Simulation summary

TiVN2 [No. 123] was studied in PBEsol, where its lattice constant a equals 2.925 Å, its lattice constant c equals 4.145 Å, its density equals 5.937 g/cm³, its mean distance to the nearest neighbour equals 2.068 Å and its shortest distance between two atoms equals 2.068 Å.

the CoNiSi2 (001) surface [No. 4] (film thickness 8.8 Å) was studied in PBEsol, where its work function equals 4.8 eV.